Calculated properties

crystal & symmetry & system & functional & result & measured \\
\hline
Mg$_{2}$SiGe$_{2}$ & No. 160 & - & DFT (PBEsol) & near-Fermi-level density of states (DOS, window half-width ≈ 0.2 eV) 0.353 states/eV per atom & - \\
Cu$_{3}$ZrS$_{4}$ & No. 215 & -1.5% (001) biaxial strain & DFT (PBEsol) & near-Fermi-level density of states (DOS, window half-width ≈ 0.2 eV) 0.916 states/eV per atom; E(ε) − E(0) 3.436 meV atom⁻¹; mean biaxial stress (tension positive) -1.531 GPa & - \\
BiCuSr & No. 187 & - & rSCAN & near-Fermi-level density of states (DOS, window half-width ≈ 0.2 eV) 0.223 states/eV per atom; average v$_{F}$ 3.749 10⁵ m/s & - \\
Co2CuAl4 & C2/m & - & PBEsol+SOC & near-Fermi-level density of states (DOS, window half-width ≈ 0.2 eV) 0.703 states/eV per atom; maximum local spin moment 0.663 μ_B; magnitude of the largest atomic orbital magnetic moment 0.037 μ_B & - \\
AlCr & No. 129 & - & HSE06 hybrid DFT & near-Fermi-level density of states (DOS, window half-width ≈ 0.2 eV) 0.288 states/eV per atom; average v$_{F}$ 5.614 10⁵ m/s; G$_{H}$ 126.6 GPa; Hill Young's modulus E$_{H}$ 305.1 GPa; C$_{11}$ 348.2 GPa; C$_{12}$ 88.87 GPa & - \\
RhRuZr$_{6}$ & No. 139 & - & r2SCAN meta-GGA & near-Fermi-level density of states (DOS, window half-width ≈ 0.2 eV) 0.927 states/eV per atom & - \\
Ge$_{3}$S$_{2}$Te$_{4}$ & No. 156 & -1% (0001) biaxial strain & HSE06 hybrid DFT & near-Fermi-level density of states (DOS, window half-width ≈ 0.2 eV) 0.517 states/eV per atom & - \\
K2NiF4-type CrSr$_{2}$O$_{4}$ & - & - & DFT (PBEsol) & near-Fermi-level density of states (DOS, window half-width ≈ 0.2 eV) 0.387 states/eV per atom; near-E$_{F}$ spin polarization 90.52 %; maximum local spin moment 1.776 μ_B & - \\
SnPdSc & No. 189 & - & r2SCAN meta-GGA & near-Fermi-level density of states (DOS, window half-width ≈ 0.2 eV) 0.308 states/eV per atom & - \\
Sn$_{4}$Ag$_{2}$Cu & No. 12 & - & optPBE-vdW & near-Fermi-level density of states (DOS, window half-width ≈ 0.2 eV) 0.368 states/eV per atom & - \\
SnSc$_{4}$Te$_{3}$ & No. 221 & - & GAM & near-Fermi-level density of states (DOS, window half-width ≈ 0.2 eV) 0.549 states/eV per atom; G$_{H}$ 24.27 GPa; Hill Young's modulus E$_{H}$ 63.35 GPa; C$_{11}$ 128.0 GPa; C$_{12}$ 17.30 GPa; C$_{44}$ 12.92 GPa & - \\
tetrataenite (NiFe) & - & - & r2SCAN-L & near-Fermi-level density of states (DOS, window half-width ≈ 0.2 eV) 0.598 states/eV per atom; average v$_{F}$ 4.832 10⁵ m/s; near-E$_{F}$ spin polarization -50.52 %; maximum local spin moment 2.712 μ_B & Fe0.5Ni0.5 (alloy, Fm-3m): ordered moment 2.6 μB (for Fe, neutron diffraction and magnetometry) \\
PtCaN & No. 131 & constrained to the BaPtN lattice & AM05 & near-Fermi-level density of states (DOS, window half-width ≈ 0.2 eV) 0.315 states/eV per atom & - \\
Pt$_{6}$CaB$_{2}$ & No. 191 & pressurized to 4.5 GPa & r2SCAN meta-GGA & near-Fermi-level density of states (DOS, window half-width ≈ 0.2 eV) 0.280 states/eV per atom & - \\
Al$_{3}$TaTi$_{2}$ & No. 65 & uniaxial strain ε = -3.6% along [100] & DFT-LDA & near-Fermi-level density of states (DOS, window half-width ≈ 0.2 eV) 0.714 states/eV per atom & - \\
CuPd$_{2}$Sn & No. 123 & - & HSE06 hybrid DFT & near-Fermi-level density of states (DOS, window half-width ≈ 0.2 eV) 0.352 states/eV per atom; average v$_{F}$ 8.021 10⁵ m/s; G$_{H}$ 46.53 GPa; Hill Young's modulus E$_{H}$ 126.3 GPa; C$_{11}$ 188.7 GPa; C$_{12}$ 109.6 GPa & - \\